Calculated properties

Within optB86b-vdW, MoS2, 6 layers, stacking sequence AbA/BcB/CaC/AbA/CaC/AbA (stacking listed bottom to top, anions in uppercase) (remark: not checked against measurements) is found to have a lattice constant set equal to that of the freestanding monolayer of 3.161 Å, an electrostatic potential of the top vacuum region relative to the bottom one of -178.1 mV and a perpendicular 2D polarization P⊥ (positive from bottom to top) of -1.577 pC/m.
Within r2SCAN on r2SCAN+rVV10 geometries, an N atom (bonded to 2 C and Hf; accepting an H bond from O; one of 4 alike) of intact adsorbed Hf(NEt2)4 on amorphous Al2O3 with 7.2 OH per nm² (coverage 0.45 per nm²) (remark: one small patch, and a learned potential made the glass; the surface is metastable, as it has a lower form; at best metastable, as a reacted form is lower) is found to have a ground-state partial charge on N from Bader analysis of -1.29 e, a Bader charge on N in the core-hole state, including the charge of the hole of -1.21 e, an extra electrons in the adsorbate's Bader volumes with the core hole relative to the ground state (overestimate of charge transfer) of 0.11 and a spread of initial-state N 1s binding-energy shifts over like sites (maximum minus minimum) of 0.45 eV.
Within HSE06, Ga on Si's site next to Se on Si's site in diamond cubic Si (Fd-3m) (charge 0, spin 1/2, about C3v symmetry, nucleus: Si with 4 Si at 2.36 Å, 5.83 Å from the atom with the most spin, mean of 6 alike) (remark: probably depends on the cell's size; the isotropic part lacks core polarization) is found to have a smallest-magnitude principal value of the ²⁹Si hyperfine tensor of -18.6 MHz, an intermediate-magnitude principal value of the ²⁹Si hyperfine tensor of -18.8 MHz and a largest-magnitude principal value of the ²⁹Si hyperfine tensor of -20.2 MHz.
An O atom (neighbours Ga at 1.84 Å (which has 4 O), Zn at 2.14 Å (6 O), In at 2.27 Å (5 O), In at 2.31 Å (6 O); 3.29 Å from the defect) at an O vacancy (charge +2; the missing O was bonded to 2 In, 1 Ga and 1 Zn; nearest metals Zn at 2.5 Å, In at 2.8 Å, Ga at 2.8 Å, In at 3.3 Å and In at 3.5 Å) in a-InGaZnO (In:Ga:Zn = 3:2:1) was studied in r2SCAN with a full core hole (remark: such values missed their lab check; a learned potential made the glass; includes a lasting rearrangement of the glass), where its shift in the O K-edge absorption threshold with respect to the same atom without the defect equals -0.12 eV and its O K-edge XAS centroid shift vs. the same atom in the defect-free structure equals 0.10 eV.